Simulation summary

At the DFT-PBEsol level, an O-for-N substitution (site 3 of 5) in Nb$_{5}$V$_{3}$C$_{3}$N$_{5}$ [P3m1] (doped with 20% oxygen) shows a density of states N(E) averaged over approximately E$_{F}$ ± 0.4 eV of 0.394 states/eV per atom.
According to rev-vdW-DF2, a neutral Te vacancy in Hf3S4Te2 [P-3m1] (36-atom cell) has a density of states N(E) averaged over approximately E$_{F}$ ± 0.4 eV of 0.291 states/eV per atom.
According to DFT-PBEsol, a neutral Cs interstitial in Cs2Cd2AsBi [P4mm] (24-atom cell) has a density of states N(E) averaged over approximately E$_{F}$ ± 0.4 eV of 0.182 states/eV per atom.
At the DFT-r2SCAN level, the neutral C interstitial in V$_{3}$Pd$_{2}$ [I4/mmm] (25-atom simulation cell) shows a density of states N(E) averaged over approximately E$_{F}$ ± 0.4 eV of 0.829 states/eV per atom.
At the DFT-HSE06 level, a neutral Ti-on-Cu antisite in Ti2CuAl3 [R-3m] (48-atom cell) shows a density of states N(E) averaged over approximately E$_{F}$ ± 0.4 eV of 0.591 states/eV per atom.
At the DFT-PBEsol level, the neutral H interstitial in La$_{2}$Ir$_{4}$ZnGe$_{3}$ [P-4m2] (30-atom simulation cell) (remark: doubtful: this method may have relaxed the cell to another structure than the given one) shows a density of states N(E) averaged over approximately E$_{F}$ ± 0.4 eV of 0.503 states/eV per atom.
At the DFT-PBEsol level, LaRhNiSnSb [Cmme] shows a density of states N(E) averaged over approximately E$_{F}$ ± 0.4 eV of 0.579 states/eV per atom.
According to DFT (LDA), Ta substituting for Ti in TiPdGe [P31m] (1 in 9) has a density of states N(E) averaged over approximately E$_{F}$ ± 0.4 eV of 0.631 states/eV per atom.